crystal	functional	smallest bond length between O of the adsorbate and Mo of the surface [Å]	oxygen–hydrogen bond length in the adsorbate [Å]
OH adsorbed on Mo(321)	rev-vdW-DF2	2.10	0.97